Formula & Symmetry & System & Theory & Remark & Result \\
\hline
ruthenium & - & In–vacancy pair, in the most stable geometry along its diffusion pathway & PBEsol & a rival form or path lies close; this method missed its lab check & P_min, lowest principal value of the elastic dipole tensor Pij (P > 0 for expansion) 1.3 eV; P2, elastic dipole tensor eigenvalue with P1 ≤ P2 ≤ P3 (positive for expansion) 1.4 eV; maximum eigenvalue of the elastic dipole tensor Pij (positive = expansive) 7.0 eV \\
hexagonal lanthanum oxide & - & C substituting for La, charge-state-specific ground-state geometry & DD-r2SCAN & not checked against measurements & lowest principal value of the elastic dipole tensor for q = +1, EF = E_VBM (positive = expansive) -6.0 eV; elastic dipole P_mid (intermediate eigenvalue, positive for outward expansion of the crystal), charge +1, EF = VBM -6.0 eV; largest eigenvalue of the defect force-dipole tensor at charge +1, with the Fermi level at the valence band edge (positive when the defect expands the lattice) 6.9 eV \\
IGZO & P2/m, no. 10 & Zn-site vacancy adjacent to W substituting for In, ordered cation arrangement, most stable geometry at each charge q & r2SCAN & the supercell may bias an open shell's anisotropy; not checked against measurements & minimum principal component of the elastic dipole tensor for q = 0 (positive = expansive) -6.6 eV; median of the three elastic dipole tensor eigenvalues for the defect with charge 0 (positive when the crystal tends to expand) -5.7 eV; maximum eigenvalue of the elastic dipole tensor Pij for q = 0 (positive = expansive) -0.6 eV \\
HfZrO4 & Pc & Cu on Hf's site, an ordered alloy, in its lowest form at each charge & HSE06 & the supercell may bias an open shell's anisotropy; not checked against measurements & lowest principal value of the elastic dipole tensor for q = -1, EF = E_VBM (positive = expansive) -5.3 eV; elastic dipole P_mid (intermediate eigenvalue, positive for outward expansion of the crystal), charge -1, EF = VBM -2.8 eV; largest eigenvalue of the defect force-dipole tensor at charge -1, with the Fermi level at the valence band edge (positive when the defect expands the lattice) 3.1 eV \\
HfSiO4 & I41/amd & F on O's site next to interstitial H, in its lowest form at each charge & HSE06 & the pair may not be bound; not checked against measurements & lowest principal value of the elastic dipole tensor for q = +2, EF = E_VBM (positive = expansive) 3.2 eV; elastic dipole P_mid (intermediate eigenvalue, positive for outward expansion of the crystal), charge +2, EF = VBM 5.2 eV; largest eigenvalue of the defect force-dipole tensor at charge +2, with the Fermi level at the valence band edge (positive when the defect expands the lattice) 8.2 eV \\
gallium nitride & - & N-site vacancy adjacent to P substituting for N, charge-state-specific ground-state geometry & r2SCAN & not checked against measurements & lowest principal value of the elastic dipole tensor for q = +1, EF = E_VBM (positive = expansive) 12.6 eV; elastic dipole P_mid (intermediate eigenvalue, positive for outward expansion of the crystal), charge +1, EF = VBM 17.7 eV; largest eigenvalue of the defect force-dipole tensor at charge +1, with the Fermi level at the valence band edge (positive when the defect expands the lattice) 18.7 eV \\
diamond cubic Si & Fd-3m & vacancy of Si, in its lowest form at each charge & r2SCAN & the spin is unsure & minimum principal component of the elastic dipole tensor for q = 0 (positive = expansive) -18.7 eV; median of the three elastic dipole tensor eigenvalues for the defect with charge 0 (positive when the crystal tends to expand) -18.7 eV; maximum eigenvalue of the elastic dipole tensor Pij for q = 0 (positive = expansive) 0.6 eV \\
bixbyite yttrium oxide & - & O-site vacancy adjacent to Si substituting for Y, charge-state-specific ground-state geometry & r2SCAN & not checked against measurements & lowest principal value of the elastic dipole tensor for q = +3, EF = E_VBM (positive = expansive) -14.8 eV; elastic dipole P_mid (intermediate eigenvalue, positive for outward expansion of the crystal), charge +3, EF = VBM -7.8 eV; largest eigenvalue of the defect force-dipole tensor at charge +3, with the Fermi level at the valence band edge (positive when the defect expands the lattice) -3.3 eV \\
aluminum arsenide & - & H interstitial adjacent to an As-site vacancy, charge-state-specific ground-state geometry & r2SCAN & not checked against measurements & lowest principal value of the elastic dipole tensor for q = +2, EF = E_VBM (positive = expansive) 2.7 eV; elastic dipole P_mid (intermediate eigenvalue, positive for outward expansion of the crystal), charge +2, EF = VBM 4.2 eV; largest eigenvalue of the defect force-dipole tensor at charge +2, with the Fermi level at the valence band edge (positive when the defect expands the lattice) 4.2 eV \\
beta-Ga2O3 & C2/m & C on O's site next to Mg on Ga's site, in its lowest form at each charge & DD-r2SCAN & the pair may not be bound; not checked against measurements & lowest principal value of the elastic dipole tensor for q = -1, EF = E_VBM (positive = expansive) -3.3 eV; elastic dipole P_mid (intermediate eigenvalue, positive for outward expansion of the crystal), charge -1, EF = VBM 13.8 eV; largest eigenvalue of the defect force-dipole tensor at charge -1, with the Fermi level at the valence band edge (positive when the defect expands the lattice) 17.5 eV \\
rutile SnO2 & P42/mnm & W on Sn's site next to a vacancy of Sn, in the lowest form on its migration path & PBEsol & not checked against measurements & lowest principal value of the elastic dipole tensor for q = -2, EF = E_VBM (positive = expansive) -1.7 eV; elastic dipole P_mid (intermediate eigenvalue, positive for outward expansion of the crystal), charge -2, EF = VBM 2.7 eV; largest eigenvalue of the defect force-dipole tensor at charge -2, with the Fermi level at the valence band edge (positive when the defect expands the lattice) 6.5 eV \\
carbon & Fd-3m, no. 227 & Ga on a lattice site, charge-state-specific ground-state geometry & r2SCAN & - & minimum principal component of the elastic dipole tensor for q = 0 (positive = expansive) 24.6 eV; median of the three elastic dipole tensor eigenvalues for the defect with charge 0 (positive when the crystal tends to expand) 33.6 eV; maximum eigenvalue of the elastic dipole tensor Pij for q = 0 (positive = expansive) 33.6 eV \\